First-principles data

Q: What does HSE06 hybrid DFT give for W3Ta2HfC6 (space group No. 99)?
A: The electronic density of states near the Fermi level (within about 0.4 eV) is 0.322 states/eV per atom.

Q: What does DFT (PBEsol) give for InGaAl2N3As (space group Pm)?
A: The electronic density of states near the Fermi level (within about 0.4 eV) is 0.145 states/eV per atom, the highest Gamma-point phonon wavenumber of the calculated cell is 584.9 1/cm and the enthalpy of mixing ΔH_mix from the Pm end members Ga2Al2N3As and In2Al2N3As is 45.19 meV per atom.

Q: What does OFR2 give for Ni2MgP2 (space group No. 69)?
A: The electronic density of states near the Fermi level (within about 0.4 eV) is 0.425 states/eV per atom.

Q: What does TM give for NbZrB4 (space group No. 47) (1 + 1 superlattice)?
A: The electronic density of states near the Fermi level (within about 0.4 eV) is 0.255 states/eV per atom.